| crystal | theory | remark | bond dissociation enthalpy at 298 K [kJ/mol] |
|---|---|---|---|
| the gas-phase reaction AlMe2(NMe2) → AlMe(NMe2) + Me | ωB97M(2)//PBE0-D3(BJ) | not checked against measurements | 354.4 |
| gas-phase reaction Te(iBu)Cl → TeCl + iBu | CCSD(T)//PBE0-D3(BJ) | spin-orbit coupling is treated only roughly | 224.5 |